DFT-LDA predicts that WHfN [No. 8] has a formation energy per atom of -1.10 eV/atom.
MS2 predicts that Ni2NBr [No. 156] (remark: doubtful: it includes the strain energy of another functional's geometry) has a formation energy per atom of 0.43 eV/atom.
revPBE+D3(BJ) predicts that GaIn2Sb3 [P3m1] (remark: doubtful: it includes the strain energy of another functional's geometry) has a formation energy per atom of 0.01 eV/atom.
SCAN gives K2PtCl6-type rubidium hexachlorozirconate a formation energy per atom of -2.28 eV/atom.
WC predicts that Ni3PdCo3Fe [No. 115] (remark: doubtful: it includes the strain energy of another functional's geometry) has a formation energy per atom of 0.02 eV/atom.
GGA-PBE predicts that paraelectric hexagonal YMO has a formation energy per atom of -2.66 eV/atom.
r2SCAN+D3(BJ) gives MoSSe [No. 187] a formation energy per atom of -0.90 eV/atom.
GGA-PBEsol predicts that C14 Laves phase Co2Ta has a formation energy per atom of -0.26 eV/atom.
PBE+D3 predicts that Sb2S3 [R-3m] has a formation energy per atom of -0.28 eV/atom. Experiment gives Sb2S3 (amorphous, orange) a formation enthalpy of -36 kcal/mol (298 K).
GGA-PBE gives Mg4GeSiO8 [No. 216] a formation energy per atom of -2.50 eV/atom.
GGA-PBE gives Sn5C3 [No. 215] a formation energy per atom of 0.99 eV/atom.
GGA-PBEsol gives CrMn2O4 [No. 15] a formation energy per atom of -1.75 eV/atom.